r²SCAN gives an O atom (bonded to 1 In, 1 Ga and 1 Zn; 2.93 Å from the defect) at an O vacancy with one H 2.7 Å away (charge -1; as H on metal; the missing O was bonded to 1 In, 1 Ga and 1 Zn; the metals nearest to the vacant site are Zn at 1.8 Å, In at 1.8 Å, In at 2.8 Å, In at 2.9 Å and Ga at 3.1 Å) in non-crystalline In–Ga–Zn oxide with [In]:[Ga]:[Zn] = 4:2:3 (remark: such values missed their lab check; a learned potential made the glass; metals trap two of the electrons, and in HSE06 such forms are almost never as stable as charge +1) a ¹⁷O NMR quadrupolar coupling parameter C_Q of 5.94 MHz and a quadrupole asymmetry parameter η of 0.63.
optB86b-vdW predicts that a parallel bilayer of GaSe-type AlTe in AbbA BccB stacking (sites lettered from the bottom, anions in capitals) (remark: not checked against measurements) has a ΔV (top vacuum − bottom vacuum) of -25.4 mV, an interlayer shear phonon frequency with the layers treated as rigid of 13.7 1/cm, a layer-breathing mode (LBM) frequency for rigid layers of 24.5 1/cm and a ΔV (electrostatic potential averaged over atomic sites, top layer − bottom layer) of -27.9 mV.
r²SCAN gives a Nb-for-Ga substitution in zinc-blende GaP (F-43m, No. 216) (in its lowest form at each charge) (remark: not checked against measurements) a one third of the trace of the isotropic elastic dipole tensor, Tr(P)/3, in the 0 charge state (positive if the defect expands the lattice) of 4.3 eV.
HSE06 + one-dimensional multiphonon theory predicts that a F-for-O substitution adjacent to a vacant O site in alpha-quartz SiO₂ (P3₂21, No. 154) (net spin 1 μB at charge 0 and 0 μB at charge -1, in a metastable form at charge 0) (remark: it has rearranged away from the named sites; one vibration describes it poorly; from an extrapolated curve; other routes probably dominate; such values missed their lab check badly, and real capture can be far faster) has a direct NMP hole capture cross section, 300 K, charge state -1 of 3.5e-19 cm², a direct NMP hole capture cross section, 150 K, charge state -1 of 2.5e-19 cm², a direct NMP hole capture cross section, 450 K, charge state -1 of 8.1e-19 cm², a direct multiphonon hole capture coefficient at 300 K for the defect in charge state -1 of 2e-12 cm³/s and a thermal activation energy of σ_p near 300 K, hole capture by the defect in charge state -1 of 0.04 eV.
rev-vdW-DF2 gives the band of the antisymmetric deformation of GeH3 bonded to Si (4 modes per cell) at the reacting site after the step Ge2H6(g) → GeH3* + GeH3* (at an adatom and the nearest rest atom (bare Si and bare Si)) on clean Si(111)-2×2 with adatoms (1.5 nm² cell) (remark: not checked against measurements; the product may have lower forms) a surface-normal component of the infrared intensity per cell of 0.2 km/mol.
harmonic transition-state theory on rev-vdW-DF2 predicts that SiF₂CH₃* → CH₃* + SiF₂* on Si/Ti-terminated Ti₅Si₃(0001) (remark: this method missed its lab check on barriers; the program warned about an electronic state) has a 200 °C forward rate constant, log10(k/s⁻¹) of -3.0, a 300 °C forward rate constant, log10(k/s⁻¹) of -0.1, a 400 °C forward rate constant, log10(k/s⁻¹) of 1.9 and a lg(k_rev/s⁻¹) at 300 °C, site-normalised, unit coverages of -2.8.
PBEsol ΔSCF on r2SCAN+rVV10 geometries predicts that a C atom (in a molecule with no bond to the surface; bonded to 2 H and 2 C; one of 2 alike) of intact adsorbed Ru(EtCp)2 on HfO₂(-111) (monoclinic, hydroxylated, 2.3 terminal OH nm⁻² + 2.3 bridging OH nm⁻²) (coverage 0.76 per nm²) (remark: its lab check passed, but had no case like this) has a C 1s core ionization energy (relative to the vacuum level of the surface with no adsorbate, calibrated using one experimental peak) of 290.17 eV.
harmonic transition-state theory on rev-vdW-DF2 predicts that the reaction Sc(CH3C(O)CHC(CH2)O)(acac)2* → Sc(acac)2* + CH3C(O)CHC(CH2)O* on Sc/Si-terminated ScSi(010) (axes c < a < b) (acac: acetylacetonate) (remark: this method missed its lab check on barriers; the saddle has no imaginary mode on a rigid slab) has a 200 °C forward rate constant, log10(k/s⁻¹) of 4.4, a 300 °C forward rate constant, log10(k/s⁻¹) of 5.9, a 400 °C forward rate constant, log10(k/s⁻¹) of 6.9 and a lg(k_rev/s⁻¹) at 300 °C, site-normalised, unit coverages of -2.1.
r²SCAN gives an O atom (bonded to 4 Zn; 3.08 Å from the defect) at interstitial H (charge -1; as H on metal; nearest metals Zn at 1.7 Å, Zn at 1.8 Å, Zn at 2.9 Å, Zn at 3.0 Å and Ga at 3.1 Å) in non-crystalline Ga-Zn oxide of metal composition Ga:Zn = 1:5 (remark: such values missed their lab check; a learned potential made the glass; usually not the lowest form at this charge) a ¹⁷O NMR quadrupolar coupling parameter C_Q of 2.54 MHz and a quadrupole asymmetry parameter η of 0.70.
HSE gives a B-for-Al substitution adjacent to a Ge-for-Al substitution in w-AlN (charge 0, spin 1/2, about C1 symmetry, nucleus: Al with 4 N at 1.88 to 1.90 Å, 6.12 Å from the atom with the most spin) (remark: this charge is never the stable one) a ²⁷Al quadrupolar coupling constant of 2.18 MHz, a η of 0.55, a site spin magnetisation (Voronoi-cell integration) of 0.012 electrons, a PAW-sphere s spin population of the atom of 0.004 electrons and a p-projected spin magnetization within the atom's PAW sphere of 0.003 electrons.
r2SCAN+rVV10 predicts that the band of the umbrella of CH3 bonded to Si (2 modes per cell) at the reacting site after the step SiMe3(NMe2) → SiMe3* + NMe2* on bare MgO(100) (1.4 nm² cell) (remark: such values missed their lab check in r2SCAN+rVV10; the product may have lower forms) has a harmonic wave number of the lowest-energy mode in the band of 1265 1/cm and an upper end of the band's harmonic frequency range of 1271 1/cm.
r2SCAN with semicore states gives a Ga atom (bonded to 4 O at 1.81 to 1.88 Å) (the highest in coupling of 3 such) in non-crystalline In–Ga–Zn oxide with [In]:[Ga]:[Zn] = 1:3:2 (defect-free, quenched sample 6) (remark: such values missed their lab check; a learned potential made the glass) a C_Q(⁷¹Ga) of 21.1 MHz.